solution-phase reaction H₂O + Si(OH)₂(NHSiH₃)₂ → SiH₃(NH₂) + Si(OH)₃(NHSiH₃) (solvent: water), 1 molar in pure water, molecules treated as undissociated, explicit solvent omitted / r2SCAN-D4/SMD//B3LYP-D4 (remark: checked against only a few measurements) / free-energy change ΔG from reactants to products at 25 °C -39.0 kJ mol⁻¹
MoCp2 adsorbed on Mo(321) / rev-vdW-DF2 / minimum Mo(ads)-Mo(surf) bond distance 2.46 Å / closest C(ads)–Mo(surf) contact 2.26 Å / closest H(ads)–Mo(surf) contact 2.07 Å / largest C-C bond length inside the adsorbate 1.54 Å / longest Mo-C bond length in the adsorbate 2.64 Å / longest C-H bond length in the adsorbate 1.15 Å